With r2SCAN+rVV10 shifted to the HSE06 gap, we obtain for Bi2TeSCl2 (P3m1) a refractive index at long wavelengths of 2.84, an electronic permittivity of 8.04, a refractive index at 589 nm of 3.18, a birefringence at long wavelengths of 0.296, a birefringence at 589 nm of 0.475 and an onset of direct absorption at 1 per μm of 1.67 eV.
Calculations on K3TbCl6 (P2_1/c, #14) with r2SCAN+rVV10 shifted to the HSE06 gap yield a refractive index at long wavelengths of 1.62, an electronic permittivity of 2.62, a refractive index at 589 nm of 1.64, a birefringence at long wavelengths of 0.006, a birefringence at 589 nm of 0.006 and a Abbe number of 45.
With r2SCAN shifted to the HSE06 gap, we obtain for K4SnAs2F14 (P-1) a refractive index at long wavelengths of 1.48, an electronic permittivity of 2.19, a refractive index at 589 nm of 1.49, a birefringence at long wavelengths of 0.054, a birefringence at 589 nm of 0.057 and a Abbe number of 63.
Calculations on CsRbAuCl (R3m, #160) with r2SCAN+rVV10 shifted to the HSE06 gap yield a refractive index at long wavelengths of 1.87, an electronic permittivity of 3.49, a refractive index at 589 nm of 1.96, a birefringence at long wavelengths of 0.017, a birefringence at 589 nm of 0.040 and a Abbe number of 11.
With r2SCAN+rVV10 shifted to the HSE06 gap, we obtain for Cs4ScNp3S8 (R-3m, #166) a refractive index at long wavelengths of 2.48, an electronic permittivity of 6.14, a refractive index at 589 nm of 2.65, a birefringence at long wavelengths of 0.419, a birefringence at 589 nm of 0.543 and an onset of direct absorption at 1 per μm of 1.14 eV.
With r2SCAN shifted to the HSE06 gap, we obtain for Na4Bi3InS8 (R-3m, #166) a refractive index at long wavelengths of 2.75, an electronic permittivity of 7.57, a refractive index at 589 nm of 3.04, a birefringence at long wavelengths of 0.212, a birefringence at 589 nm of 0.307 and an onset of direct absorption at 1 per μm of 2.77 eV.
With r2SCAN+rVV10 shifted to the HSE06 gap, we obtain for C15H12MoN2O6 (P-1, #2) a refractive index at long wavelengths of 2.09, an electronic permittivity of 4.37, a refractive index at 589 nm of 2.32, a birefringence at long wavelengths of 0.851, a birefringence at 589 nm of 1.365 and an onset of direct absorption at 1 per μm of 1.92 eV.
Calculations on K2CeYO4 (P2/m) with r2SCAN+U shifted to the HSE06 gap yield a refractive index at long wavelengths of 1.82, an electronic permittivity of 3.30, a refractive index at 589 nm of 1.85, a birefringence at long wavelengths of 0.078, a birefringence at 589 nm of 0.082 and an onset of direct absorption at 1 per μm of 2.85 eV.
Calculations on PmAg2PuO6 (R-3, #148) with r2SCAN shifted to the HSE06 gap yield a refractive index at long wavelengths of 2.49, an electronic permittivity of 6.18, a refractive index at 589 nm of 2.87, a birefringence at long wavelengths of 0.073, a birefringence at 589 nm of 0.114 and an onset of direct absorption at 1 per μm of 2.39 eV.
With r2SCAN+rVV10 shifted to the HSE06 gap, we obtain for C14H24Br3CoN4 (P-1) a refractive index at long wavelengths of 1.93, an electronic permittivity of 3.73, a refractive index at 589 nm of 2.12, a birefringence at long wavelengths of 0.117, a birefringence at 589 nm of 0.350 and an onset of direct absorption at 1 per μm of 2.56 eV.
Calculations on TlH2F3 (C2/c, #15) with r2SCAN shifted to the HSE06 gap yield a refractive index at long wavelengths of 1.65, an electronic permittivity of 2.72, a refractive index at 589 nm of 1.68, a birefringence at long wavelengths of 0.032, a birefringence at 589 nm of 0.030 and a Abbe number of 36.
Calculations on Ba2Si5N8 (Pmn21) with r2SCAN shifted to the HSE06 gap yield a refractive index at long wavelengths of 2.09, an electronic permittivity of 4.37, a refractive index at 589 nm of 2.14, a birefringence at long wavelengths of 0.015, a birefringence at 589 nm of 0.017 and a Abbe number of 35.
Calculations on RbY2InS4 (P-6m2) with r2SCAN+rVV10 shifted to the HSE06 gap yield a refractive index at long wavelengths of 2.43, an electronic permittivity of 5.91, a refractive index at 589 nm of 2.61, a birefringence at long wavelengths of 0.010, a birefringence at 589 nm of 0.006 and an onset of direct absorption at 1 per μm of 3.04 eV.
Calculations on CuMg30AlO32 (P4/mmm, #123) with r2SCAN shifted to the HSE06 gap yield a refractive index at long wavelengths of 1.68, an electronic permittivity of 2.82, a refractive index at 589 nm of 1.69, a birefringence at long wavelengths of 0.002, a birefringence at 589 nm of 0.003 and a Abbe number of 71.
Measurements on Ge4Sb2Te7 (phase not stated) find a refractive index of 2 (film, at 405 nm, 298 K, crystalline phase). Calculations on GST-427 (R-3m, #166) with r2SCAN+rVV10 shifted to the HSE06 gap yield a refractive index at long wavelengths of 7.04, an electronic permittivity of 49.6, a refractive index at 589 nm of 4.31, a birefringence at long wavelengths of 0.444, a birefringence at 589 nm of 0.595 and an onset of direct absorption at 1 per μm of 0.59 eV.
With r2SCAN+rVV10 shifted to the HSE06 gap, we obtain for K2ScPuTe4 (P2/m, #10) a refractive index at long wavelengths of 2.55, an electronic permittivity of 6.48, a refractive index at 589 nm of 2.85, a birefringence at long wavelengths of 0.283, a birefringence at 589 nm of 0.515 and an onset of direct absorption at 1 per μm of 1.92 eV.
With r2SCAN+rVV10 shifted to the HSE06 gap, we obtain for RbGaGeSe3 (Cmcm, #63) a refractive index at long wavelengths of 2.95, an electronic permittivity of 8.68, a refractive index at 589 nm of 2.84, a birefringence at long wavelengths of 0.854, a birefringence at 589 nm of 0.371 and an onset of direct absorption at 1 per μm of 1.39 eV.
Calculations on cesium perrhenate (Pnma, #62) with r2SCAN shifted to the HSE06 gap yield a refractive index at long wavelengths of 1.79, an electronic permittivity of 3.19, a refractive index at 589 nm of 1.82, a birefringence at long wavelengths of 0.005, a birefringence at 589 nm of 0.006 and a Abbe number of 35.
Calculations on Ce2(CN2)N2 (P-3m1, #164) with r2SCAN shifted to the HSE06 gap yield a refractive index at long wavelengths of 2.72, an electronic permittivity of 7.39, a refractive index at 589 nm of 3.27, a birefringence at long wavelengths of 0.256, a birefringence at 589 nm of 0.283 and an onset of direct absorption at 1 per μm of 2.28 eV.
Calculations on Sr2PdH4 (Pnma, #62) with r2SCAN shifted to the HSE06 gap yield a refractive index at long wavelengths of 2.37, an electronic permittivity of 5.63, a refractive index at 589 nm of 2.61, a birefringence at long wavelengths of 0.042, a birefringence at 589 nm of 0.082 and an onset of direct absorption at 1 per μm of 2.87 eV.
With r2SCAN+U shifted to the HSE06 gap, we obtain for NiRhRuO6 (P-31c) a refractive index at long wavelengths of 4.44, an electronic permittivity of 19.7, a refractive index at 589 nm of 2.30, a birefringence at long wavelengths of 0.810, a birefringence at 589 nm of 0.268 and an onset of direct absorption at 1 per μm of 0.91 eV.
Calculations on Sr7CaMn3Ti5O24 (Cm, #8) with r2SCAN+U shifted to the HSE06 gap yield a refractive index at long wavelengths of 2.33, an electronic permittivity of 5.44, a refractive index at 589 nm of 2.50, a birefringence at long wavelengths of 0.036, a birefringence at 589 nm of 0.087 and an onset of direct absorption at 1 per μm of 2.49 eV.
Calculations on Tm2S2ICl (Pmm2, #25) with r2SCAN+rVV10 shifted to the HSE06 gap yield a refractive index at long wavelengths of 2.15, an electronic permittivity of 4.61, a refractive index at 589 nm of 2.24, a birefringence at long wavelengths of 0.083, a birefringence at 589 nm of 0.106 and a Abbe number of 17.
With r2SCAN shifted to the HSE06 gap, we obtain for AgV2AsO8 (P-3m1, #164) a refractive index at long wavelengths of 2.01, an electronic permittivity of 4.05, a refractive index at 589 nm of 2.07, a birefringence at long wavelengths of 0.099, a birefringence at 589 nm of 0.098 and a Abbe number of 22.
With r2SCAN+rVV10 shifted to the HSE06 gap, we obtain for Cs3Sn2I2Br5 (I4/mmm) a refractive index at long wavelengths of 2.27, an electronic permittivity of 5.16, a refractive index at 589 nm of 2.55, a birefringence at long wavelengths of 0.149, a birefringence at 589 nm of 0.043 and an onset of direct absorption at 1 per μm of 1.33 eV.
Calculations on InAlIrO6 (P-31c) with r2SCAN shifted to the HSE06 gap yield a refractive index at long wavelengths of 2.72, an electronic permittivity of 7.38, a refractive index at 589 nm of 3.88, a birefringence at long wavelengths of 0.288, a birefringence at 589 nm of 0.572 and an onset of direct absorption at 1 per μm of 1.82 eV.
Calculations on SrCaMgBi2 (Cmc21) with r2SCAN shifted to the HSE06 gap + SOC yield a refractive index at long wavelengths of 3.48, an electronic permittivity of 12.1, a refractive index at 589 nm of 4.18, a birefringence at long wavelengths of 0.038, a birefringence at 589 nm of 0.289 and an onset of direct absorption at 1 per μm of 0.70 eV.
Calculations on pyrochlore Nd2Pt2O7 with r2SCAN shifted to the HSE06 gap (remark: 4f levels left out) yield a refractive index at long wavelengths of 2.41, an electronic permittivity of 5.80, a refractive index at 589 nm of 2.52, a Abbe number of 16, an onset of direct absorption at 1 per μm of 3.25 eV and a calculated onset above band gap of 0.58 eV.
Calculations on K2SrPuF8 (I-4m2, #119) with r2SCAN shifted to the HSE06 gap yield a refractive index at long wavelengths of 1.49, an electronic permittivity of 2.21, a refractive index at 589 nm of 1.50, a birefringence at long wavelengths of 0.006, a birefringence at 589 nm of 0.007 and a Abbe number of 74.
Calculations on Tl3In(AsO4)2 (C2/m, #12) with r2SCAN shifted to the HSE06 gap yield a refractive index at long wavelengths of 2.07, an electronic permittivity of 4.30, a refractive index at 589 nm of 2.15, a birefringence at long wavelengths of 0.085, a birefringence at 589 nm of 0.102 and a Abbe number of 19.
Calculations on NiFeF4 (Pnc2, #30) with r2SCAN+U shifted to the HSE06 gap yield a refractive index at long wavelengths of 1.56, an electronic permittivity of 2.43, a refractive index at 589 nm of 1.57, a birefringence at long wavelengths of 0.020, a birefringence at 589 nm of 0.021 and a Abbe number of 55.
Calculations on Rb3YCl6 (C2/c, #15) with r2SCAN+rVV10 shifted to the HSE06 gap yield a refractive index at long wavelengths of 1.64, an electronic permittivity of 2.69, a refractive index at 589 nm of 1.66, a birefringence at long wavelengths of 0.009, a birefringence at 589 nm of 0.010 and a Abbe number of 46.